Task: estimate the r2SCAN result for orthorhombic La$_3$Mn$_2$Sn$_7$ [No. 65].
Answer: electrons per atom (filled shells, La 5d) 2.2, band centre from the Fermi level (filled shells, La 5d) -2.37 eV, electrons per atom (filled shells, La 4f) 0.2, band centre from the Fermi level (filled shells, La 4f) -1.30 eV, electrons per atom (filled shells, Mn 3d) 5.7 and band centre from the Fermi level (filled shells, Mn 3d) -2.97 eV